{"compound": "Ba₅Nb₅O₁₄", "space_group": "P2/m", "method": "r2SCAN meta-GGA", "remark": "the magnetic order is undecided", "maximum atomic magnetic moment μ_max [μ_B]": 0.07, "spontaneous magnetization [T]": 0.01, "absolute DOS spin polarization at EF [%]": 2, "ferromagnetic stabilization energy relative to the lowest competing magnetic order [meV per magnetic atom]": 1}